First-principles data

melilite-type Eu2MgSi2O7, T/K = 600 / r²SCAN / median mean free path of heat-carrying phonons 8.9 nm / median group velocity of heat-carrying phonons 2.6 km/s / τ_median of heat-conducting phonons 3.6 ps
AlTaO4 in No. 12, T/K = 600 / r²SCAN / median mean free path of heat-carrying phonons 40 nm / median group velocity of heat-carrying phonons 3.3 km/s / τ_median of heat-conducting phonons 10 ps